At the PBEsol level, Zn substituting for Al at the Σ5 (210)[001] symmetric tilt grain boundary in L12 Al3Sc (0.89 solute atoms per nm²) (remark: not checked against measurements) shows a segregation energy from the same sort of site in bulk Al3Sc (negative if bound) at the most stable site of -0.28 eV.